DFT results

crystal & space group & system & functional & result \\
\hline
PtPdSi2 & Cc & - & GGA-PBE & lattice constant a 7.101 Å; lattice constant b 12.15 Å; lattice constant c 5.640 Å; β of the conventional cell 90.05 ° \\
(100)-oriented ScAg$_2$ surface & I4/mmm & 8.9 Å film & PET-OMAD-S (machine-learned potential) & surface energy 1.61 J/m² \\